Calculated properties

compound  case  functional  remark  result
amorphous In-Ga-Zn oxide (In:Ga:Zn = 1:1:4)  O atom (bonded to 2 In and 2 Zn at 2.00 to 2.20 Å), defect-free, quenched sample 6  r²SCAN  such values missed their lab check; a learned potential made the glass  quadrupole coupling C_Q of ¹⁷O 2.37 MHz; field-gradient asymmetry η 0.56
initially bare WO₃(001) (monoclinic phase), 2.8 O/nm² exchanged, 2 F in for every O out  periodic surface cell, 1.08 nm² in area  r2SCAN+rVV10  -  shift of the vacuum level from the unmodified surface (against the potential deep in the slab) 0.91 eV